Calculated properties

According to r²SCAN, Mg4RhSn2 (Cmmm) has an imaginary dielectric function ε_2 (interband only) at 0.5 eV of 29, an imaginary dielectric function ε_2 (interband only) at 0.75 eV of 22, an imaginary dielectric function ε_2 (interband only) at 1 eV of 23, an imaginary dielectric function ε_2 (interband only) at 1.25 eV of 17, an imaginary dielectric function ε_2 (interband only) at 1.5 eV of 22 and an imaginary dielectric function ε_2 (interband only) at 2 eV of 17. According to r2SCAN+rVV10, Sr₂GeSe₄ (Ama2) has a second-order elastic constant C44 of 18.9 GPa, a second-order elastic constant C55 of 16.7 GPa and a second-order elastic constant C66 of 17.6 GPa.